Calculated properties

Within r2SCAN+rVV10, the reaction O-H* + O-Zr(NEtMe)3* → (O)2Zr(NEtMe)2* + HNEtMe (later ligand exchange; following O-H* + Zr(NEtMe)4 → O-Zr(NEtMe)3* + HNEtMe; the grafted Zr is bonded to one O and one OH of the surface) on a-Ta2O5 with 4.7 OH/nm² (1.27 nm² cell) (remark: not checked against measurements; one patch of a glass that a learned potential made) is found to have an E_rxn to the isolated products, best site sampled of -0.48 eV. Within vdW-DF2, Pd(111) with adsorbed WCl5 and no other surface species or termination layer (coverage 0.95 per nm², intact) (remark: the same calculation in r2SCAN+rVV10 missed its lab check; the program warned about an electronic state) is found to have an E_ads (negative for stable adsorption) of -1.74 eV. Within rev-vdW-DF2, an individual Au atom on an uncovered MgO(100) substrate (remark: the same calculation in r2SCAN+rVV10 missed its lab check on barriers) is found to have a minimum activation energy for surface diffusion by hopping of 0.263 eV. Within hybrid DFT (HSE06), the F-Nb pair (F_{i}–Nb_{Hf}) in m-hafnia (charge +1, spin 1/2, about C1 symmetry, nucleus: Nb with 7 O at 1.90 to 2.28 Å, part of the defect, 3.88 Å from the atom with the most spin) is found to have a local spin population from Voronoi analysis of 0.000 electrons. Within DFT (r2SCAN), substitutional Cu on the Al site at the Σ7(321)[-111] symmetric tilt grain boundary in CsCl-type RuAl (3.0 solute atoms per nm²) is found to have a closest Cu-Ru approach of 2.50 angstrom, a closest Cu-Al approach of 2.59 angstrom, a Q_Bader of solute Cu of -0.11 e and an increase in normal expansion over the pure, solute-free grain boundary of -0.08 angstrom. Within HSE06 ΔSCF on r2SCAN geometries, the Sn-F pair (SnGa–FO) in monoclinic gallium(III) oxide (charge 0, on the O site with 3 Ga at 1.84 to 1.94 Å and the Ga site with 6 O at 1.94 to 2.07 Å, atom: O with 2 Ga at 1.82 to 1.83 Å and 1 Sn at 2.13 Å, 2.1 Å from the defect) (remark: such values missed their lab check) is found to have a ΔEB(O 1s) relative to the same site in the perfect lattice of -0.49 eV and a ΔEB(O 1s) relative to the perfect-crystal O site average of -0.36 eV. Within PBEsol on HSE06+D3(BJ) geometries, interstitial H (charge -1; 6.6 Å into the amorphous HfO2 from the interface; nearest its centre are H at 0.0 Å, Hf at 1.9 Å and Hf at 2.0 Å) in a stack of 1L WSe2 covered by amorphous HfO2 (remark: atoms' shifts narrowly missed their lab check; one small model of the interface; includes a wider rearrangement of the stack) is found to have a defect-induced O 1s core-level binding energy shift (initial-state approximation, single atom at 2.7 Å from the defect centre, higher-valued of 2 groups there) of 0.02 eV, a Hf 4f ΔBE due to the defect (initial state, single atom, r = 2.7 Å from the defect centre) of -0.03 eV, an O 1s ΔBE due to the defect (initial state, single atom, r = 2.8 Å from the defect centre) of -0.12 eV, a Hf 4f ΔBE due to the defect (initial state, single atom, r = 3.2 Å from the defect centre) of -0.09 eV, a Hf 4f ΔBE due to the defect (initial state, single atom, r = 3.5 Å from the defect centre) of -0.25 eV and a Hf 4f ΔBE due to the defect (initial state, single atom, r = 3.6 Å from the defect centre) of -0.08 eV. Within PBE0-D3(BJ)/SMD//B3LYP-D4, acid hydrolysis of the Si-C bond of Si(OH)3-CH2F by H3O⁺ in water (cluster model of an as-deposited or plasma-treated low-k film) (3 further explicit waters, etchant at 1 mol/L, an alternative to the lowest path found, associative path) (remark: this method missed its lab check; probably too high, as the hydronium must stay beside the bond) is found to have a Gibbs free energy barrier at 25 °C (largest rise from the reactants or any preceding minimum) of 192.0 kJ/mol. Au on Si's site near the interface of pseudomorphic Si0.75Ge0.25 on Si(001) (2.0 Å into the Si from interface 1, at a site bonded to 4 Si) was studied in hybrid DFT (HSE06) (remark: one site in one model; one charge is only metastable), where its position of the vertical -1 → -2 level above the top of the valence band of Si0.75Ge0.25 equals 1.01 eV, its E_relax after vertical transition (-1 → -2) equals 0.11 eV, its position of the vertical -2 → -1 level above the top of the valence band of Si0.75Ge0.25 equals 0.77 eV, its E_relax after vertical transition (-2 → -1) equals 0.13 eV and its 1D configuration coordinate offset ΔQ, charge states -1/-2 equals 2.0 amu^½ Å. a shorted capacitor of polar (Pca21) Hf0.5Zr0.5O2 (111) between Ir(111) electrodes (6 cation planes thick, ordered alloy, fcc Ir strained to fit the film, abrupt single-domain model, polarization counted from cubic fluorite, with 1/2 O removed for each outermost cation at its top interface) was studied in r2SCAN+rVV10 (remark: not checked against measurements; such voltages were far off in lab checks, mostly with the wrong sign), where its built-in voltage Vbi (top minus bottom electron barrier, D = 0) equals -0.19 V. Within r2SCAN ΔSCF, an In atom (neighbours O at 1.99, 2.03, 2.10 and 2.12 Å; nearest metal Zn at 2.88 Å; 2.44 Å from the defect) at an O vacancy (charge +2; the missing O was bonded to 2 In and 2 Zn; nearest metals In at 2.4 Å, In at 2.7 Å, Zn at 2.7 Å, Zn at 2.7 Å and Zn at 2.7 Å) in amorphous In-Zn mixed oxide with a molar In-to-Zn ratio of 1:1 (remark: not checked against measurements; a learned potential made the glass; without the cell's charged background, about 0.2 eV higher per unit of positive charge) is found to have an In 3d BE shift vs. mean In BE of the defect-free film of 0.52 eV. Vacancy-mediated migration of In in AlNTi2 (space group P63/mmc) (on Al's site, paired with a vacancy of Al) was studied in PBEsol on r2SCAN geometries (remark: not checked against measurements; activation energies built on it missed their lab check), where its migration energy in the (001) plane equals 0.75 eV and its energy of the highest solute–vacancy exchange transition state above the lowest-energy solute–vacancy pair equals 0.66 eV. C at the fcc Au Σ5 (210)[001] symmetric tilt GB (one solute atom per 0.76 nm²) was studied in DFT (r2SCAN) (remark: this method missed its lab check), where its segregation energy at the most stable site, relative to an interstitial site in bulk Au (negative = favorable segregation) equals -0.70 eV. Within HSE06 on r2SCAN geometries, an O atom (of a hydroxyl; neighbours Zn at 1.98 Å (which has 4 O), Zn at 2.01 Å (4 O), Zn at 2.07 Å (4 O); H at 0.982 Å; 0.98 Å from the defect) at two interstitial H from a split H2 (charge 0; as one H on metal and a hydroxyl; the metals nearest to either H are Zn at 1.7 Å, Zn at 1.7 Å, Zn at 2.3 Å, Zn at 2.4 Å and Zn at 2.6 Å) in amorphous In-Zn mixed oxide with a molar In-to-Zn ratio of 1:5 (remark: such values missed their lab check; a learned potential made the glass) is found to have a NQCC C_Q for ¹⁷O of -5.25 MHz and an electric field gradient asymmetry parameter of 0.62. A freestanding 1.17 nm thick membrane with (10-10) surface orientation, made of ruthenium (space group P63/mmc) (10 atomic layers, both faces Ru-terminated and cut 0.78 Å above the next layer, with 8.7 H atoms/nm² adsorbed in an ordered layer on the top face, 300 K, current along [0001]) was studied in RPBE on rescaled r2SCAN geometries (remark: not checked against measurements; functionals differ widely on its moments), where its ballistic Landauer conductance per unit width at μ − EF = -0.2 eV equals 13.9 G₀/nm, its ballistic Landauer conductance per unit width at μ − EF = -0.1 eV equals 14.9 G₀/nm, its ballistic Landauer conductance per unit width at μ − EF = +0.1 eV equals 13.8 G₀/nm and its ballistic Landauer conductance per unit width at μ − EF = +0.2 eV equals 14.7 G₀/nm. bulk GaP (F-43m) in which C substitutes for 6.25% of the P (N_C = 1.5×10²¹ cm⁻³) (periodic array of neutral dopants, at the undoped r2SCAN lattice, no spin-orbit coupling) was studied in LAK on r2SCAN geometries (remark: not checked against measurements), where its number of mobile holes per impurity atom equals 1.